{"compound": "Hf4AuSnN2", "space_group": "P-6m2", "system": "(11-20) surface, 8.1 Å film", "method": "SevenNet-l3i5 (machine-learned potential)", "specific surface energy [J/m2]": 1.18}
{"compound": "La2YScO6", "space_group": "R3", "method": "HSE12", "computed width of the largest electronic gap close to EF [eV]": 5.867, "computed ε(lowest unoccupied) − ε(highest occupied) [eV]": 5.867}
{"compound": "LaIrPd", "space_group": "Imma", "method": "HSE06", "DOS within ~0.4 eV of EF [states/eV per atom]": 0.503, "GH [GPa]": 44.54, "Hill Young's modulus EH [GPa]": 121.5, "Poisson's ratio (Voigt–Reuss–Hill average)": 0.364, "isotropic aggregate VP [km/s]": 4.058, "transverse sound velocity vt of the polycrystalline aggregate [km/s]": 1.879}
{"compound": "Ti5TaCo6", "space_group": "Cmmm", "system": "(010) surface, 6.3 Å film", "method": "r2SCAN", "remark": "doubtful", "DOS within ~0.2 eV of EF [states/eV per atom]": 0.651, "spin polarization near the Fermi level [%]": 4.41, "largest on-site spin moment [Bohr magnetons]": 1.396}